DFT results

CFLaN2(110) (P2_1/m, no. 11), 6.3 Å thick film by PBEsol => surface energy 0.50 J/m2